{"compound": "AgCaScSe3", "space_group": "Cmcm", "method": "r2SCAN meta-GGA", "energy of formation [eV/atom]": -1.5}
{"compound": "As2Ni4SbSr", "space_group": "P4/mmm", "method": "r2SCAN meta-GGA", "energy of formation [eV/atom]": -0.5}
{"compound": "ordered PbTe0.5S0.5", "space_group": "R-3m", "method": "r2SCAN+rVV10", "energy of formation [eV/atom]": -0.6}
{"compound": "CoNi5Pt2", "space_group": "C2/m", "method": "r2SCAN meta-GGA", "energy of formation [eV/atom]": -0.1}
{"compound": "MgP2Pt2Y", "space_group": "P6_3/mmc", "method": "r2SCAN meta-GGA", "energy of formation [eV/atom]": -1.2}
{"compound": "InPd2Sn", "space_group": "Imma", "method": "r2SCAN meta-GGA", "energy of formation [eV/atom]": -0.5}
{"compound": "BNi6Zn2", "space_group": "Fm-3m", "method": "r2SCAN meta-GGA", "energy of formation [eV/atom]": -0.2}
{"compound": "CuRh2Sn2", "space_group": "Pmma", "method": "r2SCAN meta-GGA", "energy of formation [eV/atom]": -0.4}